First-principles data

## F on O's site in amorphous InGaZnO4 of low density (5.24 g/cm³), at an O site originally bonded to Zn at 1.99 Å, Zn at 2.00 Å, In at 2.05 Å, In at 2.16 Å
r2SCAN meta-GGA results
remark: a learned potential made the glass; not checked against measurements; one site in one model; in a larger cell the conduction band may take its electrons; the ion has left its site, so it's more like an interstitial near a neutral vacancy
transition level below conduction band (+1/-1): -0.43 eV

## N on O's site in amorphous Ga-Zn oxide (Ga:Zn = 1:5), at an O site originally bonded to Zn at 1.90 Å, Zn at 1.95 Å, Zn at 1.99 Å, Zn at 2.06 Å
HSE06 (relaxed in HSE06) results
remark: a learned potential made the glass; not checked against measurements, and a related check on crystals missed; one site in one model
transition level below conduction band (+1/0): 1.44 eV
transition level below conduction band (0/-1): 1.07 eV
transition level above valence band (+1/-1): 1.29 eV
transition level above valence band (+1/0): 1.10 eV
transition level above valence band (0/-1): 1.47 eV

## molecular O2 interstitial defect in a-Ga2O3, at a site beside a void where it rests at charge 0 as a triplet O2 molecule, with O bonded to no metal, and O bonded to no metal
HISS results
remark: a learned potential made the glass; not checked against measurements, and a related check on crystals missed; one site in one model
transition level below conduction band (0/-2): 1.36 eV
transition level below conduction band (0/-1): 1.36 eV
transition level below conduction band (-1/-2): 1.37 eV

## N_O defect in a-In-Ga-O (In/Ga = 3/1), at an O site originally bonded to Ga at 1.93 Å, Ga at 1.93 Å, In at 2.13 Å
HSE06 (relaxed in HSE06) results
remark: a learned potential made the glass; not checked against measurements, and a related check on crystals missed; one site in one model
transition level below conduction band (+1/0): 0.13 eV
transition level below conduction band (0/-1): 0.68 eV
transition level above valence band (+1/-1): 1.93 eV
transition level above valence band (+1/0): 2.21 eV
transition level above valence band (0/-1): 1.65 eV

## a-In-Zn-O (In:Zn = 1:2) containing an H_i defect, mean over samples
HSE06 (relaxed in HSE06) results
remark: a learned potential made the glass; not checked against measurements; the RPA puts such levels lower in energy; some of its traps are shallow in r2SCAN, and may ionise in a larger cell
transition level below conduction band (+1/-1, between each charge's most stable site): -0.75 eV

## N_O defect in a-Ga-Zn-O (Ga/Zn = 1/2), at an O site originally bonded to Ga at 1.92 Å, Zn at 1.96 Å, Zn at 1.99 Å, Zn at 2.09 Å
DD-PBE0 results
remark: a learned potential made the glass; not checked against measurements, and a related check on crystals missed; one site in one model
transition level below conduction band (+1/-1): 1.91 eV
transition level above valence band (+1/-1): 1.86 eV

## N on O's site in amorphous In-Ga oxide (In:Ga = 1:5), at an O site originally bonded to Ga at 1.83 Å, Ga at 1.95 Å, Ga at 1.95 Å
r2SCAN meta-GGA results
remark: a learned potential made the glass; not checked against measurements, and a related check on crystals missed; the RPA puts such levels lower in energy; one site in one model
transition level below conduction band (+1/-1): 0.55 eV

## interstitial H in amorphous In-Ga-Zn oxide (In:Ga:Zn = 1:4:1), mean over samples
HSE06 (relaxed in HSE06) results
remark: a learned potential made the glass; not checked against measurements; the RPA puts such levels lower in energy
transition level below conduction band (+1/-1, between each charge's most stable site, counting only the hydride at -1): -0.46 eV

## peroxide defect formed by hole self-trapping (charge state +2) in amorphous In-Ga-Zn-O (In:Ga:Zn = 1:2:1), on atoms within a few Å of an O site at the top of the valence band, originally bonded to Zn at 1.89 Å, Zn at 1.92 Å, Zn at 1.94 Å
DD-PBE0 results
remark: a learned potential made the glass; not checked against measurements, and a related check on crystals missed; one site in one model; includes a lasting rearrangement of the glass
transition level below conduction band (+2/0): 2.51 eV
transition level above valence band (+2/0): 1.37 eV

## interstitial O in amorphous In-Zn oxide (In:Zn = 1:1), at a site where it rests at charge 0 as a peroxide ion, with O bonded to Zn at 2.04 Å, In at 2.21 Å, Zn at 2.27 Å, and O bonded to Zn at 2.07 Å, In at 2.17 Å, Zn at 2.28 Å
HSE06 hybrid DFT results
remark: a learned potential made the glass; not checked against measurements, and a related check on crystals missed; a single hole may be bound too weakly; one site in one model
transition level below conduction band (0/-1): 0.28 eV
transition level below conduction band (-1/-2): 0.66 eV
transition level above valence band (0/-1): 1.66 eV
transition level above valence band (-1/-2): 1.28 eV

## N on O's site in amorphous In-Ga oxide (In:Ga = 2:1), at an O site originally bonded to In at 2.08 Å, In at 2.14 Å, In at 2.15 Å, In at 2.40 Å
DD-PBE0 results
remark: a learned potential made the glass; not checked against measurements, and a related check on crystals missed; a single hole may be bound too weakly; one site in one model
transition level below conduction band (+1/0): 1.56 eV
transition level below conduction band (0/-1): 0.93 eV
transition level above valence band (+1/0): 1.76 eV
transition level above valence band (0/-1): 2.38 eV